DFT results

crystal & space group & case & theory & remark & result \\
\hline
TaNbP4 & Cm & +0.75% uniaxial strain along [100] & PBE & - & a-axis lattice constant 8.967 Å; b 3.284 Å; c-axis lattice parameter 7.550 Å; mass per unit volume 6.818 g/cc; average nearest-neighbor distance 2.474 Å; shortest Nb–neighbor distance in the first coordination shell 2.581 Å \\
B4 magnesium monoxide & - & - & PBE & - & hole eff. mass (directional harmonic avg.) 1.016 mₑ \\
MoO6Se & P4/mmm, no. 123 & 7.5 GPa & r2SCAN & - & N(E) within ~0.2 eV of EF 0.255 states/eV per atom \\
Sr3ZnVO6 & Cc & - & PBE+U & - & formation enthalpy -2.77 eV/atom \\
Zn4SSe3 & Cc & - & Stillinger-Weber (force field) & - & volume per atom 22.1 A^3/atom \\
ordered Sc0.25In0.75N & Cm, no. 8 & - & r2SCAN & doubtful & hole eff. mass (directional harmonic avg.) 0.393 mₑ \\
AlO6Y3 & Cm, no. 8 & +2.4% (001) biaxial strain, out-of-plane dimension fixed & HSE06@PBE & - & theoretical band-gap energy 5.28 eV \\
CO4Si & F-43m, no. 216 & - & PBE & - & Poisson's ratio from the Hill-averaged bulk and shear moduli 0.326; longitudinal wave speed cL in a polycrystal 11.30 km/s; polycrystalline shear wave velocity 5.738 km/s; elastic Debye temperature θD 803.2 K \\
Ruddlesden-Popper Sr2HfO4 & I4/mmm & - & HSE06@PBE & - & theoretical band-gap energy 5.36 eV \\
Ga3P2As & Cm & Imm2 order & PBEsol & - & volume per atom 20.9 A^3/atom \\
anti-Ruddlesden-Popper Ca4Sb2O & I4/mmm & +1.6% biaxial strain in the (001) plane & GLLB-SC & - & theoretical minimum direct energy gap 2.392 eV \\
GaAlAsBi & I212121 & -1% biaxial strain in the (001) plane & PBE0 & - & theoretical minimum direct energy gap 1.296 eV \\